{"formula": "trigonal Co2NiSi3 (11-20)", "sg": "P-3m1", "case": "7.8 Å film", "xc": "OFR2", "density of electronic states g(E) within roughly 0.2 eV on either side of the Fermi level [states/eV per atom]": 0.664}
{"formula": "monoclinic LaHS2 (010)", "sg": "P21/m", "case": "13.2 Å film", "xc": "optB88-vdW", "ionization potential [eV]": 5.68}
{"formula": "cupric molybdate-III", "xc": "PBEsol", "remark": "not the ground state; doubtful", "density of electronic states g(E) within roughly 0.4 eV on either side of the Fermi level [states/eV per atom]": 0.229}
{"formula": "trigonal ordered In0.25Al0.75As (11-20)", "sg": "P3m1", "case": "8.2 Å film", "xc": "LDA", "ionization potential [eV]": 5.47}